DFT results

- AlTi5 [P-6m2], at 10 GPa: EAM (force field) (remark: without LO-TO splitting) highest-frequency Γ mode without LO–TO splitting 339 cm^-1